Cl substituting for Co at the Σ11 (113)[1-10] symmetric tilt grain boundary in fluorite CoSi2, number of solute atoms per unit GB area = 1.07 nm⁻² by GGA-PBEsol (remark: not checked against measurements) → ΔE_seg, most stable site, referenced to the like site in bulk CoSi2 (negative for binding) -0.82 eV